Calculated properties

## C-type yttrium oxide, V_O–Si_Y pair, +1 charge state, on the yttrium site with 6 oxygen neighbors between 2.25 and 2.33 Å
DFT-r2SCAN results
remark: such values missed their lab check, which had only other elements
initial-state Y 3d binding-energy shift from the perfect crystal (one atom 5.0 Å from the defect's centre): 0.55 eV